Computed values

[PBEsol] CGe2Si2Sn (No. 44), (001) biaxial strain, ε = +2.4%: atomic volume = 19.5 Å³/atom
[PBEsol] tetragonal molybdenum disilicide, -0.8% uniaxial strain parallel to [110]: density of states within about 0.2 eV of the Fermi energy = 0.086 states/eV per atom, elastic strain energy = 1.222 meV/atom, σ_uniaxial (tensile > 0) = -3.735 GPa